Simulation summary

According to r2SCAN+rVV10, monoclinic Bi2LaBaSe6 (space group P21/c) has a volume of 28.6 Å³ per atom.
At the r2SCAN level, tetragonal BiAg2Mg2 (space group P4/mbm) shows a volume of 21.1 Å³ per atom.